Formula  Symmetry  Functional  Elastic constant (C44) [GPa]  Elastic constant (C55) [GPa]  Elastic constant (C66) [GPa]  Elastic constant (C14) [GPa]  Elastic constant (C15) [GPa]  Elastic constant (C16) [GPa]
triclinic KC2O2N5  P-1, triclinic  r²SCAN  7.7  8.7  11.2  -1.4  -2.5  -1.3